First-principles data

According to PBE+D3(BJ), $\mathrm{V_{S}}^{0}$ (site 5 of 6) in ordered W$_{0.5}$Mo$_{0.5}$S$_{1.5}$Te$_{0.5}$ (space group P3m1, trigonal) (36-atom host supercell, chemical potentials taken from the elemental phases) has an E$_{f}$ of 3.49 eV.
At the DFT-PBE level, $\mathrm{La_{Sr}}$ in cubic SrTiO$_{3}$ (substituted fraction x = 1/8) (remark: doubtful: it includes the strain energy of another functional's geometry) shows a ΔE$_{sub}$ of -1.04 eV.
According to DFT (LDA), ordered Hf$_{0.5}$Ti$_{0.5}$MoS$_{2}$Te$_{2}$ (space group P3m1, trigonal) (remark: doubtful: it includes the strain energy of another functional's geometry) has an energy of mixing ΔE$_{mix}$ (reference states: TiMoS$_{2}$Te$_{2}$ and HfMoS$_{2}$Te$_{2}$, both in space group P3m1) of 1.220 meV atom⁻¹.
According to PET-MAD-S 1.6 (machine-learned potential), a neutral S-on-Se antisite (site 3 of 4) in Ge4SSe7 (space group C2) (36-atom cell, from the pure elements) has an E$_{f}$ of -0.16 eV.
According to r2SCAN+rVV10, a (001)-oriented surface of NiNbO$_{4}$ (space group P2/c, monoclinic) (7.5 Å thick film) has a net spin moment of 0.17 μB per atom.
According to DFT (LDA), Cd4ZnS3Se2 (space group Imm2) has a calculated minimum direct band gap of 0.584 eV.
According to DFT (LDA), a (111)-oriented surface of Cs$_{2}$SeBr$_{6}$ (space group Fm$\bar{3}$m, cubic) (12.3 Å thick film) has an IP of 6.35 eV.
According to DFT-PBE, a (10$\bar{1}$1)-oriented surface of ilmenite NiTiO$_{3}$ (space group R$\bar{3}$, rhombohedral) (8.4 Å thick film) has an electron affinity χ of 5.36 eV.
Experimentally, GaAs (F-43m) has a longitudinal speed of sound of 5.24 km/s, a transverse speed of sound of 3.35 km/s (300 K) and a Debye temperature of 344 K (zincblende, 300 K). At the DFT-PBE level, zinc-blende GaAs (space group F-43m) shows a polycrystalline longitudinal sound velocity of 4.730 km s⁻¹, a polycrystalline transverse sound velocity of 2.813 km s⁻¹ and an elastic Debye temperature θ$_{D}$ of 322.6 K.
According to SevenNet-0 (machine-learned potential), $\mathrm{V_{P}}^{0}$ (next to 3 Al and 1 In) in CuPt-ordered In$_{0.5}$Al$_{0.5}$P (space group R3m, rhombohedral) (28-atom host supercell, chemical potentials taken from the elemental phases) has an E$_{f}$ of 2.91 eV.
At the DFT (r2SCAN) level, a 2D slab of Nb$_{2}$W$_{2}$MoS$_{10}$ shows an a-axis lattice constant of 3.263 Å, a unit cell dimension b of 14.23 Å and a height difference Δz between the highest and lowest atoms of 3.116 Å.
At the SevenNet-l3i5+D3(BJ) (machine-learned potential) level, BiAsSb2S2Te4 (space group Cm) shows a Voigt–Reuss–Hill shear modulus of 12.38 GPa, a Hill Young's modulus E$_{H}$ of 32.22 GPa, a largest normal-mode wavenumber at the simulation cell's Brillouin-zone center of 282.9 cm^-1, an energy of mixing ΔE$_{mix}$ (reference states: BiSbSTe$_{2}$ and AsSbSTe$_{2}$, both in space group C2/m) of 3.704 meV atom⁻¹ and a Voigt-Reuss-Hill Poisson ratio ν$_{VRH}$ of 0.301.